Computed values

| formula | space group | system | method | result |
|---|---|---|---|---|
| CdHgSSe | P3m1 | +1.5% uniaxial strain along [11-20], other dimensions held | DFT-PBE | energy relative to the unstrained cell 1.099 meV/atom; uniaxial stress, positive in tension 0.989 GPa |
| monoclinic ordered Ge₀.₅Si₂.₅N₄ | Pm | uniaxially strained by +1.6% along [100] | CHGNet 0.3.0 (machine-learned potential) | energy relative to the unstrained cell 1.750 meV/atom; uniaxial stress, positive in tension 3.204 GPa |
| ThRu3Si2 | P6/mmm | +3% biaxial strain in the (11-20) plane | PET-OMat-S (machine-learned potential) | energy relative to the unstrained cell 30.21 meV/atom; mean in-plane stress, positive in tension 8.919 GPa |
| rhombohedral ordered In₀.₇₅Al₀.₂₅Sb | R3m | +1.5% biaxial strain parallel to (0001) | DFT-PBEsol | energy relative to the unstrained cell 4.217 meV/atom; mean in-plane stress, positive in tension 1.325 GPa |
| rhombohedral Cs₆OBr₄ | R3̄c | -1.5% biaxial strain parallel to (101̄0) | DFT-PBEsol | energy relative to the unstrained cell 1.547 meV/atom; mean in-plane stress, positive in tension -0.374 GPa |
| trigonal Se | - | -1% biaxial strain parallel to (0001) | vdW-DF-cx | energy relative to the unstrained cell 0.637 meV/atom; mean in-plane stress, positive in tension -0.441 GPa |
| zinc-blende GaAs | F-43m | -1.5% biaxial strain in the (001) plane | DFT-r2SCAN | energy relative to the unstrained cell 4.120 meV/atom; mean in-plane stress, positive in tension -1.976 GPa |
| tetragonal Pb₄SnSe₅ | I4/mmm | ε = +1.6% along [001], all other strain components zero | DFT-PBE | energy relative to the unstrained cell 2.523 meV/atom; uniaxial stress, positive in tension 1.674 GPa |